{"compound": "cubic Th(100) grown on tetragonal SrMoO4(001)", "method": "r2SCAN+rVV10", "shortest distance across [Å]": 2.29, "interface dipole [eV]": 0.20}